[DFT-r2SCAN] Sr3Ag2Zn4Ga6 (space group No. 139): density = 6.21 g/cm³, cohesive energy = 2.65 eV/atom, states at Fermi level = 0.376 per eV per atom
[DFT-r2SCAN] LiMgAlF6 (space group No. 149): density = 3.32 g/cm³, energy above competing phases = 32 meV/atom, cohesive energy = 5.04 eV/atom
[DFT-r2SCAN] MgZnSi2O6 (space group No. 15): density = 3.69 g/cm³, energy above competing phases = 5 meV/atom, cohesive energy = 5.73 eV/atom
[r2SCAN+U] Mn7O8 (space group No. 139): density = 5.08 g/cm³, states at Fermi level = 0.109 per eV per atom
[r2SCAN+rVV10] CsNbMo2S6 (space group No. 189): density = 4.19 g/cm³, energy above competing phases = -77 meV/atom, cohesive energy = 5.06 eV/atom
[DFT-PBE] Sm2Rh17 (space group No. 166): density = 11.14 g/cm³, energy above competing phases = 87 meV/atom, states at Fermi level = 1.82 per eV per atom
[r2SCAN+rVV10] Ba5In2Sb (space group No. 140): density = 5.13 g/cm³, cohesive energy = 3.12 eV/atom, states at Fermi level = 0.723 per eV per atom
[DFT-r2SCAN] magnesium fluorosilicate (space group No. 148): density = 3.08 g/cm³, energy above competing phases = -60 meV/atom, cohesive energy = 5.07 eV/atom
[DFT-r2SCAN] Hf3SbN (space group No. 63): density = 12.78 g/cm³, energy above competing phases = 16 meV/atom, cohesive energy = 6.40 eV/atom, states at Fermi level = 0.29 per eV per atom
[r2SCAN+U] Na4Mn3O8 (space group No. 22): density = 4.13 g/cm³
[r2SCAN+rVV10] AgBe2InTe4 (space group No. 82): density = 5.72 g/cm³, energy above competing phases = 22 meV/atom, cohesive energy = 3.32 eV/atom
[DFT-r2SCAN] perovskite cadmium hafnate: density = 9.05 g/cm³, energy above competing phases = 18 meV/atom, cohesive energy = 5.96 eV/atom
[r2SCAN+rVV10] PtSnI6 (space group R3): density = 5.91 g/cm³, energy above competing phases = 31 meV/atom, cohesive energy = 2.58 eV/atom
[DFT-PBE] ErOBr (space group No. 129): density = 6.36 g/cm³, energy above competing phases = -59 meV/atom
[DFT-r2SCAN] Sc3Ni2ZnAl3 (space group No. 174): density = 4.52 g/cm³, energy above competing phases = -18 meV/atom, cohesive energy = 4.36 eV/atom, states at Fermi level = 0.48 per eV per atom
[DFT-r2SCAN] InAlTe3 (space group No. 8): density = 4.37 g/cm³, cohesive energy = 3.04 eV/atom